Calculations on the Zr-vacancy pair (Zr(Al)–Va(Al)) in w-AlN (charge 0, spin 1, about Cs symmetry) with PBEsol on HSE06 geometries yield a total aluminum spin population of 0.04 electrons, a total nitrogen spin population of 1.95 electrons and a total zirconium spin population of 0.01 electrons.
With DD-PBE0 on HSE06 geometries, we obtain for the Zr-Zr pair (Zr(Al)–Zr(Al)) in alpha-Al2O3 (charge +1, spin 1/2, about D3 symmetry) a total aluminum spin population of 0.02 electrons, a total oxygen spin population of 0.28 electrons and a total zirconium spin population of 0.70 electrons.